W_Nb defect at the (11-20) 180° domain wall in R3c LiNbO3, for the Y wall, with a charge-+1 defect at (0.5, 0.5, 0.5) in rhombohedral coordinates of the non-polar parent and a wall defect density of 1 per 82 Å² by r2SCAN+rVV10 → shortest tungsten bond at the most stable domain-wall position 1.81 Å, net Bader charge of W at its preferred position at the wall 3.15 e, shortest W bond length in the preferred domain 1.82 Å, Bader charge of W in its preferred domain 3.15 e
W-for-Hf substitution at the (010)-plane 180° ferroelectric domain wall in o-phase (Pca2_1) Hf0.5Zr0.5O2, wall: locally Pbca with tetragonal pattern reversed and polar layers in register, cation order: alternating planes along c, charge: +2, defect position: (0, 0, 0) in nonpolar parent cell, wall area per defect: 53 Å² by r2SCAN+rVV10 → shortest tungsten bond at the most stable domain-wall position 1.83 Å, net Bader charge of W at its preferred position at the wall 3.15 e, shortest W bond length in the preferred domain 1.83 Å, Bader charge of W in its preferred domain 3.15 e